elementary step CH3C(C)C(CH2)CH3* + * → CH3C(CH2)C(C)CH2* + H* on Ru(10-15) by rev-vdW-DF2 (remark: not checked against measurements) -> reaction energy relative to isolated adsorbed species, without coadsorbate interactions -0.45 eV